Computed values

HgMoCl6 (space group P-1) / r2SCAN+U+rVV10 shifted to the HSE06 gap / refractive index at long wavelengths: 2.15 / electronic permittivity: 4.63 / refractive index at 589 nm: 2.39 / birefringence at long wavelengths: 0.249 / birefringence at 589 nm: 0.503 / onset of direct absorption at 1 per μm: 1.76 eV
C24H30N4NiO2 (space group P-1) / r2SCAN+rVV10 shifted to the HSE06 gap / refractive index at long wavelengths: 1.77 / electronic permittivity: 3.13 / refractive index at 589 nm: 1.82 / birefringence at long wavelengths: 0.202 / birefringence at 589 nm: 0.234 / Abbe number: 18
lithium monophosphide (space group P2_1/c) / r2SCAN shifted to the HSE06 gap / refractive index at long wavelengths: 3.00 / electronic permittivity: 9.02 / refractive index at 589 nm: 3.61 / birefringence at long wavelengths: 0.163 / birefringence at 589 nm: 0.466 / onset of direct absorption at 1 per μm: 1.89 eV
RbAgBrF (space group P-6m2) / r2SCAN+rVV10 shifted to the HSE06 gap / refractive index at long wavelengths: 1.81 / electronic permittivity: 3.27 / refractive index at 589 nm: 1.85 / birefringence at long wavelengths: 0.128 / birefringence at 589 nm: 0.149 / Abbe number: 23
Rb2AgCrCl6 (space group Fm-3m) / r2SCAN+U+rVV10 shifted to the HSE06 gap / refractive index at long wavelengths: 1.94 / electronic permittivity: 3.77 / refractive index at 589 nm: 2.05 / Abbe number: 8.6 / onset of direct absorption at 1 per μm: 2.96 eV / theoretical onset above band gap: 0.00 eV
silver hexachloroplatinate (space group R-3) / r2SCAN+rVV10 shifted to the HSE06 gap / refractive index at long wavelengths: 2.20 / electronic permittivity: 4.86 / refractive index at 589 nm: 2.35 / birefringence at long wavelengths: 0.088 / birefringence at 589 nm: 0.118 / Abbe number: 8.4
CuMn5(PO4)4 (space group P2_1) / r2SCAN+U shifted to the HSE06 gap / refractive index at long wavelengths: 1.73 / electronic permittivity: 3.01 / refractive index at 589 nm: 1.84 / birefringence at long wavelengths: 0.073 / birefringence at 589 nm: 0.157 / onset of direct absorption at 1 per μm: 2.24 eV
MnCrF4 (space group P2_1/c) / r2SCAN+U shifted to the HSE06 gap / refractive index at long wavelengths: 1.52 / electronic permittivity: 2.32 / refractive index at 589 nm: 1.54 / birefringence at long wavelengths: 0.013 / birefringence at 589 nm: 0.015 / Abbe number: 54
C9H14O4S (space group P-1) / r2SCAN+rVV10 shifted to the HSE06 gap / refractive index at long wavelengths: 1.61 / electronic permittivity: 2.60 / refractive index at 589 nm: 1.63 / birefringence at long wavelengths: 0.092 / birefringence at 589 nm: 0.098 / Abbe number: 64
TlPbDyBr6 (space group P-31c) / r2SCAN+rVV10 shifted to the HSE06 gap / refractive index at long wavelengths: 2.00 / electronic permittivity: 4.00 / refractive index at 589 nm: 2.08 / birefringence at long wavelengths: 0.048 / birefringence at 589 nm: 0.056 / Abbe number: 18
C16H28N2O4 (space group P-1) / r2SCAN+rVV10 shifted to the HSE06 gap / refractive index at long wavelengths: 1.65 / electronic permittivity: 2.71 / refractive index at 589 nm: 1.67 / birefringence at long wavelengths: 0.147 / birefringence at 589 nm: 0.167 / Abbe number: 34
Fr2Cd2Te2S (space group C2/m) / r2SCAN+rVV10 shifted to the HSE06 gap / refractive index at long wavelengths: 2.34 / electronic permittivity: 5.46 / refractive index at 589 nm: 2.57 / birefringence at long wavelengths: 0.095 / birefringence at 589 nm: 0.178 / onset of direct absorption at 1 per μm: 2.43 eV
dichromium pentoxide (space group Cmcm) / r2SCAN+U+rVV10 shifted to the HSE06 gap / refractive index at long wavelengths: 2.16 / electronic permittivity: 4.65 / refractive index at 589 nm: 2.27 / birefringence at long wavelengths: 0.099 / birefringence at 589 nm: 0.079 / Abbe number: 12
RbPuO(PO4) (space group C2/c) / r2SCAN shifted to the HSE06 gap / refractive index at long wavelengths: 1.83 / electronic permittivity: 3.34 / refractive index at 589 nm: 1.90 / birefringence at long wavelengths: 0.345 / birefringence at 589 nm: 0.466 / onset of direct absorption at 1 per μm: 3.09 eV
C6H12CaMnO12 (space group C2/c) / r2SCAN+U+rVV10 shifted to the HSE06 gap / refractive index at long wavelengths: 1.59 / electronic permittivity: 2.53 / refractive index at 589 nm: 1.61 / birefringence at long wavelengths: 0.163 / birefringence at 589 nm: 0.173 / Abbe number: 57
Na2PaUO6 (space group P2_1/c) / r2SCAN shifted to the HSE06 gap / refractive index at long wavelengths: 1.93 / electronic permittivity: 3.73 / refractive index at 589 nm: 1.97 / birefringence at long wavelengths: 0.004 / birefringence at 589 nm: 0.004 / Abbe number: 39
Zn3(PO4)2·4H2O (space group P-1) / r2SCAN shifted to the HSE06 gap / refractive index at long wavelengths: 1.61 / electronic permittivity: 2.58 / refractive index at 589 nm: 1.62 / birefringence at long wavelengths: 0.037 / birefringence at 589 nm: 0.037 / Abbe number: 75 [measured: refractive index 1.625 (parahopeite, at 589 nm, single tabulated value); Zn3(PO4)2(H2O)4 (hopeite, Pnma): size of the birefringence 0.0115 (single crystal, at 589 nm, gamma minus alpha)]
rocksalt potassium bromide / r2SCAN+rVV10 shifted to the HSE06 gap / refractive index at long wavelengths: 1.61 / electronic permittivity: 2.59 / refractive index at 589 nm: 1.63 / Abbe number: 39 / onset of direct absorption at 1 per μm: 5.69 eV / theoretical onset above band gap: 0.01 eV [measured: refractive index 1.5898 (at 404.656 nm, 295.15 K), electronic permittivity 2.33 (NaCl type)]
RbBi3S5 (space group Pnma) / r2SCAN+rVV10 shifted to the HSE06 gap / refractive index at long wavelengths: 3.04 / electronic permittivity: 9.23 / refractive index at 589 nm: 3.57 / birefringence at long wavelengths: 0.154 / birefringence at 589 nm: 0.139 / onset of direct absorption at 1 per μm: 2.21 eV
BaBeTh2N4 (space group Cmcm) / r2SCAN shifted to the HSE06 gap / refractive index at long wavelengths: 2.53 / electronic permittivity: 6.39 / refractive index at 589 nm: 2.70 / birefringence at long wavelengths: 0.061 / birefringence at 589 nm: 0.122 / onset of direct absorption at 1 per μm: 2.51 eV
Rb3YbV2O8 (space group P-3m1) / r2SCAN shifted to the HSE06 gap / refractive index at long wavelengths: 1.72 / electronic permittivity: 2.94 / refractive index at 589 nm: 1.73 / birefringence at long wavelengths: 0.031 / birefringence at 589 nm: 0.030 / Abbe number: 53
Lu3AuO6 (space group P-1) / r2SCAN shifted to the HSE06 gap / refractive index at long wavelengths: 2.15 / electronic permittivity: 4.61 / refractive index at 589 nm: 2.21 / birefringence at long wavelengths: 0.287 / birefringence at 589 nm: 0.342 / Abbe number: 23
Cs2NbCl4F2 (space group I4/mmm) / r2SCAN+rVV10 shifted to the HSE06 gap / refractive index at long wavelengths: 1.68 / electronic permittivity: 2.83 / refractive index at 589 nm: 1.71 / birefringence at long wavelengths: 0.068 / birefringence at 589 nm: 0.082 / onset of direct absorption at 1 per μm: 3.17 eV
RbLiIrCl6 (space group P312) / r2SCAN+rVV10 shifted to the HSE06 gap / refractive index at long wavelengths: 2.06 / electronic permittivity: 4.24 / refractive index at 589 nm: 1.72 / birefringence at long wavelengths: 0.377 / birefringence at 589 nm: 0.467 / onset of direct absorption at 1 per μm: 1.27 eV
KAgPu2Cl8 (space group P2/m) / r2SCAN+rVV10 shifted to the HSE06 gap / refractive index at long wavelengths: 1.73 / electronic permittivity: 2.99 / refractive index at 589 nm: 1.75 / birefringence at long wavelengths: 0.091 / birefringence at 589 nm: 0.101 / Abbe number: 40
Eu3CmV4O16 (space group C222) / r2SCAN shifted to the HSE06 gap / refractive index at long wavelengths: 1.99 / electronic permittivity: 3.97 / refractive index at 589 nm: 2.06 / birefringence at long wavelengths: 0.151 / birefringence at 589 nm: 0.167 / Abbe number: 16
MnSn4Se5 (space group I4) / r2SCAN+rVV10 shifted to the HSE06 gap / refractive index at long wavelengths: 4.59 / electronic permittivity: 21.1 / refractive index at 589 nm: 5.46 / birefringence at long wavelengths: 0.204 / birefringence at 589 nm: 0.240 / onset of direct absorption at 1 per μm: 0.78 eV
AuAlCr4S8 (space group F-43m) / r2SCAN shifted to the HSE06 gap / refractive index at long wavelengths: 2.97 / electronic permittivity: 8.85 / refractive index at 589 nm: 3.68 / onset of direct absorption at 1 per μm: 2.08 eV / theoretical onset above band gap: 0.03 eV / onset of direct absorption at 10 per μm: 2.40 eV
CrNbF6 (space group P-1) / r2SCAN+U shifted to the HSE06 gap / refractive index at long wavelengths: 1.64 / electronic permittivity: 2.70 / refractive index at 589 nm: 1.75 / birefringence at long wavelengths: 0.185 / birefringence at 589 nm: 0.357 / onset of direct absorption at 1 per μm: 2.56 eV
Cs2LiBi (space group Cmcm) / r2SCAN shifted to the HSE06 gap + SOC / refractive index at long wavelengths: 2.69 / electronic permittivity: 7.23 / refractive index at 589 nm: 3.30 / birefringence at long wavelengths: 0.128 / birefringence at 589 nm: 0.681 / onset of direct absorption at 1 per μm: 1.11 eV
Eu(SO4)(OH) (space group P2_1/c) / r2SCAN shifted to the HSE06 gap / refractive index at long wavelengths: 1.80 / electronic permittivity: 3.23 / refractive index at 589 nm: 1.87 / birefringence at long wavelengths: 0.036 / birefringence at 589 nm: 0.048 / Abbe number: 9.9
Li3Al3SiO8 (space group R-3m) / r2SCAN shifted to the HSE06 gap / refractive index at long wavelengths: 1.66 / electronic permittivity: 2.75 / refractive index at 589 nm: 1.67 / birefringence at long wavelengths: 0.031 / birefringence at 589 nm: 0.032 / Abbe number: 93